Simulation summary

## ZnCoSi₂O₆ [No. 61]
r²SCAN+U shifted to the HSE06 gap results
onset of direct absorption at 1 per μm: 4.98 eV
computed onset above band gap: 0.06 eV
onset of direct absorption at 10 per μm: 6.62 eV
direct absorption at 589 nm: 0.00 per μm
efficiency of an ideal solar cell 0.5 μm thick by direct absorption: 0.0 %

## Ba₂CuZn [No. 38]
r²SCAN results
wavelength (dip in reflectance): 420 nm
reflectance (dip in reflectance): 40 %

## Hf₆As₂S [No. 12]
r²SCAN results
states at Fermi level with spin-orbit coupling: 0.63 per eV per atom

## Ca3LaAs3 [P213]
r²SCAN+rVV10 results
electron density of states mass: 4.9 m_e
effective density of conduction states at 300 K: 2.7e+20 per cm³
distance to the next conduction band: 0.00 eV
hole mass: 0.45 m_e
hole density of states mass: 0.86 m_e
effective density of valence states at 300 K: 2e+19 per cm³

## VMo₂Al [No. 131]
r²SCAN results
colour CIELAB (L*): 81
colour CIELAB (a*): 0.00
colour CIELAB (b*): 1
colour CIELAB (C*): 1

## K₃DyY₂O₆ [No. 12]
r²SCAN results
electrons per atom (filled shells, O 2p): 5.0
band centre from the valence band top (filled shells, O 2p): -1.04 eV

## Pb₂InNpCl₈ [No. 10]
r²SCAN+rVV10 results
computed least direct gap: 1.80 eV
computed band gap with spin-orbit coupling: 1.05 eV

## Y₃NiIn₅ [No. 189]
r²SCAN results
remark: metallic, and in good metals electrons carry most of the heat
bulk over shear modulus: 1.56
longitudinal sound speed: 4.41 km/s
transverse sound speed: 2.59 km/s
mean sound speed: 2.88 km/s
Debye temperature: 299 K
minimum lattice thermal conductivity: 0.65 W/(m K)

## Mg₅Pt₆Cu [No. 71]
r²SCAN results
colour CIELAB (L*): 82
colour CIELAB (a*): 1
colour CIELAB (b*): 4
colour CIELAB (C*): 4

## WPd4Ag [Pmmm]
r²SCAN results
absorption of a small sphere in water (400 to 700 nm): 10 μm²/μm³
absorption of a small sphere in water (700 to 1350 nm): 3.2 μm²/μm³

## Ti2WCo [P4/mmm]
r²SCAN results
states at the Fermi level: 0.67 per eV per atom

## Nb₃TeI₇ [No. 156]
r²SCAN+rVV10 results
electron density of states mass: 1.2 m_e
effective density of conduction states at 300 K: 3.3e+19 per cm³
distance to the next conduction band: 0.79 eV
hole mass: 4.5 m_e
hole density of states mass: 7.3 m_e
effective density of valence states at 300 K: 4.9e+20 per cm³

## Ag₅Au₂In [No. 55]
r²SCAN results
energy of formation: -0.09 eV per atom

## Ba₃InSb₂O₉ [No. 164]
r²SCAN results
resistivity times mean free path along worst axis: 158 ×10⁻¹⁶ Ω m²

## rubidium dichromate (Rb₂Cr₂O₇) [No. 15]
r²SCAN results
energy of formation: -2.03 eV per atom

## CsRbHfO3 [C2/c]
HSE06 results
computed least direct gap: 4.86 eV
computed band gap with spin-orbit coupling: 4.85 eV
computed least direct gap with spin-orbit coupling: 4.85 eV